Calculations on the NiSi2–Si junction (type B, Pt layer first, doping density N = 2 × 10²⁰ cm⁻³) with LDA yield an electron barrier of 0.349 eV, a work of separation of 2.39 J/m², a Fermi level's depth in the slab's own bands of 0.00 eV, a log10 of the n-type contact resistivity of -8.82 Ω cm² and a log10 of the p-type contact resistivity of -8.88 Ω cm².

With r2SCAN, we obtain for B-type CoSi2/Si (1/3 As in plane 2, doping 3 × 10²⁰ cm⁻³) an electron barrier of 0.221 eV, a Fermi level's depth in the slab's own bands of 0.00 eV and a log10 of the p-type contact resistivity of -8.46 Ω cm².